Computed values

The etch step (*O)2SiF2 + CF2(g) → (*O)SiF2-CF2-*O (CF2 inserting into the Si-O back bond; once the site has reacted with 1 HF) on amorphous SiO₂ with a surface F coverage of 4.1 nm⁻² (initial-state bond distances from one Si at the site: 1.56 and 1.57 Å to F, 1.60 and 1.60 Å to O, with the 1.60 Å bond breaking, surface cell of 1.45 nm²) was studied in RPBE//r2SCAN+rVV10 (remark: not checked against measurements; one patch of a glass that a learned potential made; one site of one small amorphous model; the surface is metastable, as it has a lower form), where its pre-reaction adsorption energy (negative = favorable) equals 0.15 eV and its ΔE (separated reactants → product) equals -0.07 eV.
The reaction Ge-H* + ZrCp(NMe2)3 → Ge-Zr(C5H5)(NMe2)2* + HNMe2 (ligand exchange on a hydrogen-ended surface) on H-saturated Ge(100)-(2×1) dimer surface, one H per dimer atom (1.28 nm² simulation cell) was studied in r2SCAN+rVV10 (remark: not checked against measurements), where its adsorption energy prior to reaction, negative for binding equals -0.67 eV, its overall reaction energy, from separated reactants to separated products equals -0.64 eV, its reaction energy ΔE, separated reactants → adsorbed products (before desorption) equals -1.17 eV and its E_des of the gaseous product equals 0.53 eV.